Computed values

LAK on r2SCAN geometries run on amorphous InGaZnO4, O atom (bonded to 3 In and 1 Zn; 3.66 Å from the defect) at interstitial H (charge +1; as a hydroxyl; nearest metals Zn at 2.2 Å, Ga at 2.3 Å, In at 2.4 Å, In at 2.6 Å and Zn at 2.7 Å) (remark: such values missed their lab check; a learned potential made the glass; the sign means little, as η is near 1) finished: ¹⁷O quadrupolar coupling constant C_Q = -1.72 MHz